Simulation summary

compound; space group; method; VB1–VB2 splitting in the spin channel of the VBM [eV]
NaLiUS₃; P2₁/m; DFT-r2SCAN; 0.03